Computed values

formula  symmetry  case  theory  result
gallium(III) arsenide  -  nearest-neighbor B_{Ga}–H_{i} pair, charge state 0, C_3v symmetry  r2SCAN  d(B–H) at the defect (64-atom host supercell, 1 k-point) 1.237 angstrom; total magnetic moment (spin contribution) 1 Bohr magnetons
aluminium nitride  -  nearest-neighbor B_{Al}–H_{i} pair, q = -1, point group Cs  HSE06 at r2SCAN's lattice  bond length r(B–H) in the defect centre 1.218 angstrom
wurtzite BeO  P63mc  B on Be's site next to interstitial H, charge -2, C1 symmetry  r2SCAN  bond length r(B–H) in the defect centre 1.135 angstrom; total magnetic moment (spin contribution) 0 Bohr magnetons
germanium  -  nearest-neighbor B_{Ge}–H_{i} pair, experimental lattice constants, q = 0, C_3v point group  HSE06  d(B–H) at the defect (64-atom host supercell, 1 k-point) 1.294 angstrom
h-boron nitride  -  nearest-neighbor B_{N}–H_{i} pair, at the experimental lattice constant, q = -1, point group Cs  r2SCAN  smallest bond length r(B–H) at the defect centre 1.210 angstrom; total magnetic moment (spin contribution) 0 Bohr magnetons